Computed values

compound	case	theory	remark	result
amorphous Ga2O3	O atom (bonded to 3 Ga at 1.85 to 1.94 Å), defect-free, quenched sample 6	LAK on r²SCAN geometries	such values missed their lab check; a learned potential made the glass	¹⁷O NMR quadrupolar coupling parameter C_Q 4.05 MHz
baddeleyite (zirconium oxide)	vacancy-Ti pair (Vac_O–Ti_Zr), S = 1/2 center of charge +1 and roughly C1 symmetry, on the O site coordinated by 3 Zr at 2.09 Å on average	r²SCAN on HSE06 geometries	-	total spin population on the O atoms 0.12 electrons; total spin population on the Ti atoms 0.81 electrons; total spin population on the Zr atoms 0.07 electrons
gaseous NHiPr	name: isopropylaminyl radical	binary-encounter-Bethe (BEB) theory on G0W0 levels//ωB97X-D3(BJ)	not checked against measurements	electron impact energy at maximum σ_ion 76 eV
clean ZrN(100) surface with an adsorbed Sn_2 cluster	most stable configuration found, no reaction with the surface	PBEsol	the same calculation in r2SCAN+rVV10 missed its lab check	average adatom–adatom binding energy per atom of the cluster, isolated-adatom reference (positive = attractive) 0.02 eV; binding energy of one atom to the rest of the adsorbed cluster, relative to an isolated adatom (positive if bound) 0.05 eV